Simulation summary

amorphous Mo67Nb33 / r2SCAN meta-GGA (remark: a learned potential made the glass) / dens.: 9.324 g/cc / average coordination number: 12.89 / mean bond distance: 2.933 Å / formation energy per atom: 0.265 eV/atom
glassy Ga17As50Se33 / r2SCAN+rVV10 (remark: a learned potential made the glass) / mass density ρ_m: 4.76 g/cc